- Hf7ZrO16 (I-4m2), (103) surface: r2SCAN+rVV10 specific surface energy 1.88 J m-2